We ran r2SCAN on Pb5SSe2Te2 [R-3m] (R-3m-ordered, unlike-pair fraction 14%) and found that its energy relative to the R-3m order with 29% unlike pairs is 0.126 meV/atom.